First-principles data

BaRa2Ga3Si3H3 (space group R3) was studied in PBEsol (remark: without LO-TO splitting), where its highest phonon wavenumber at q = 0 (without LO–TO splitting) equals 1164 cm⁻¹.
Within PET-OMAD-S (machine-learned potential), CdHf₂C (space group Cmcm) (remark: without LO-TO splitting) is found to have a highest phonon wavenumber at q = 0 (without LO–TO splitting) of 606 cm⁻¹.
Within PET-OMAD-S (machine-learned potential), B₅PN₂Sb₂ (space group Imm2) (remark: without LO-TO splitting) is found to have a highest phonon wavenumber at q = 0 (without LO–TO splitting) of 889 cm⁻¹.
Within MACE-MPA-0 (machine-learned potential), Zn₆NiMn (space group Fm-3m) (remark: not the ground state; without LO-TO splitting) is found to have a highest phonon wavenumber at q = 0 (without LO–TO splitting) of 222 cm⁻¹.